First-principles data

cubic MgTi3N [Pm-3m], (211) facet by DFT (r2SCAN) → surface energy 2.26 J/m2
antifluorite K2Te(110)/cubic ZnSe(110) interface by r²SCAN+rVV10 → work of separation 0.500 J/m², shortest distance across 2.72 Å, interface dipole -2.22 eV
fcc Cu(100)/ferroelectric orthorhombic HfO2(100) interface by r²SCAN+rVV10 (remark: this method failed a lab check: work of separation) → work of separation 1.14 J/m²
hexagonal PdTe(10-10)/rhombohedral CdCl2(0001) interface by r²SCAN+rVV10 → shortest distance across 3.63 Å, interface dipole 0.0970 eV